CsYCdSe3 [Cmcm], element: Cs by PBEsol, harmonic → root-mean-square displacement of Cs along one axis at 298 K by PBEsol 0.175 Å